r²SCAN with HSE06 band edges gives Ni4B3 on Cd2SeTe(001) (remark: this method failed its lab check) a Schottky barrier to the conduction band of 0.03 eV and a Schottky barrier to the valence band of 1.07 eV.